HSE06 run on bixbyite In2O3 (Ia-3, No. 206), Ni at the In position, charge -1, spin 1, on the In site with 6 O at a mean 2.18 Å, about S6 symmetry, nucleus: In with 6 O at 2.15 to 2.23 Å, 3.3 Å from the atom with the most spin, mean of 6 alike (remark: the isotropic part lacks core polarization) finished: A_iso(¹¹⁵In) = -10.9 MHz, ¹¹⁵In dipolar hyperfine coupling T (A∥ = A_iso + 2T) = -0.30 MHz
HSE06 run on InGaZnO4 (P2/m, No. 10), S at the O position, Ga and Zn ordered in rows, charge +1, spin 1/2, on the O site with 2 Ga and 2 Zn at a mean 2.03 Å, about Cs symmetry, nucleus: In with 6 O at 2.12 to 2.26 Å, 3.38 Å from the atom with the most spin (remark: this charge is never the stable one; the isotropic part lacks core polarization) finished: A_iso(¹¹⁵In) = -24.6 MHz, ¹¹⁵In dipolar hyperfine coupling T (A∥ = A_iso + 2T) = -0.58 MHz